Simulation summary

DFT-LDA predicts that MoMnGaN (space group P-3m1) has a DOS within ~0.4 eV of E_F of 0.645 states/eV per atom, an electron spin polarization in an energy window around E_F of -29.27 % and a maximum spin magnetic moment on a single atom of 1.797 Bohr magnetons.